Calculated properties

Formula  Space group  Case  Functional  Remark  Result
Ba4SiGe  R-3m  (11-20) surface, 13.9 Å film  PBEsol  -  surface energy per unit area 0.49 J/m^2
Fr2ScInCl6  Fm-3m  (110) face, film thickness 11.6 Å  r²SCAN  -  ionization potential (IP) 5.74 eV
Pd4NiIn5  P4/mmm  (110) face, film thickness 9.0 Å  r²SCAN  -  surface energy per unit area 0.89 J/m^2
marcasite-type nickel diselenide  -  (100) face, film thickness 4.8 Å  HSE06  -  calculated electronic band gap 0.00 eV
α-copper(II) orthovanadate  -  -  r²SCAN+rVV10  -  maximum spin magnetic moment on a single atom 0.688 Bohr magnetons
A15 Mo3Ge  -  Nb atom occupying a Mo lattice site, 1-in-24 replacement  r²SCAN+SOC  -  near-Fermi-level density of states (DOS, window half-width ≈ 0.4 eV) 0.477 states/eV per atom
K2NaNbSe4  I-42m  (100) face, film thickness 12.0 Å  HSE06  -  E_vac − E_CBM 3.68 eV
La4PtPd3  Pmm2  -  r²SCAN  -  near-Fermi-level density of states (DOS, window half-width ≈ 0.4 eV) 0.737 states/eV per atom; shear modulus (VRH average) 18.35 GPa; E_Hill 50.85 GPa; Poisson's ratio from the Hill-averaged bulk and shear moduli 0.386; longitudinal wave speed cL in a polycrystal 3.369 km s⁻¹; isotropic aggregate VS 1.452 km s⁻¹
AgBSe2  I-42d  (110) face, film thickness 10.0 Å  PBEsol  -  surface energy per unit area 0.22 J/m^2
LaBiAl2O6  Imm2  P atom occupying an O lattice site (site 2 of 3), 16.7% P substitution  DD-RSH-CAM  -  calculated width of the largest electronic gap close to EF 1.084 eV; calculated energy gap between occupied and unoccupied states 0.000 eV
BaCaMgAu2  I-4m2  Cd atom occupying a Mg lattice site, 1-in-5 replacement  PBEsol  -  near-Fermi-level density of states (DOS, window half-width ≈ 0.4 eV) 0.619 states/eV per atom
BaSr3Pd  I4mm  neutral native Ba interstitial, 25 atoms/cell  rev-vdW-DF2  -  near-Fermi-level density of states (DOS, window half-width ≈ 0.4 eV) 0.859 states/eV per atom
Sc2BiSbTe6  Pm  -  LDA  -  calculated electronic band gap 0.60 eV
RbLiTeCl6  P312  neutral Kr interstitial, 27 atoms/cell  HSE06  -  calculated width of the largest electronic gap close to EF 3.660 eV; calculated energy gap between occupied and unoccupied states 3.660 eV
GaAlP2  C2/m  (100) face, film thickness 19.3 Å  PBEsol  -  surface energy per unit area 0.50 J/m^2
La2MnIr3P4  P-4m2  -  r²SCAN+rVV10  -  near-Fermi-level density of states (DOS, window half-width ≈ 0.4 eV) 0.477 states/eV per atom
ErTlSe2  R-3m  (11-20) face, film thickness 4.1 Å  EV93  -  maximum spin magnetic moment on a single atom 2.744 Bohr magnetons
Pd3S2  R32  (0001) face, film thickness 10.3 Å  TASK  -  vacuum work function 5.43 eV
Ag2CdSiS4  Pmn21  Co substituting for Cd, 1 in 4  AK13  -  total spin moment per cell 2.994 Bohr magnetons; maximum spin magnetic moment on a single atom 2.517 Bohr magnetons
Ga3Al4P6As  R3m  -  PBEsol  -  calculated width of the largest electronic gap close to EF 1.023 eV; calculated energy gap between occupied and unoccupied states 1.023 eV
PdCuZnAl  P4mm  neutral Zn vacancy, 32-atom cell  HISS  -  near-Fermi-level density of states (DOS, window half-width ≈ 0.4 eV) 0.223 states/eV per atom
Mg6LaCu2  P4/mmm  -  rMS-RPBEl  doubtful: it includes the strain energy of another functional's geometry  formation energy per atom -0.07 eV atom⁻¹
Ir2Si  Pnma  Al atom occupying a Si lattice site, 1-in-8 replacement  PBEsol  -  near-Fermi-level density of states (DOS, window half-width ≈ 0.4 eV) 0.464 states/eV per atom
WHfTe4  Cm  -  rSCAN  -  near-Fermi-level density of states (DOS, window half-width ≈ 0.4 eV) 0.613 states/eV per atom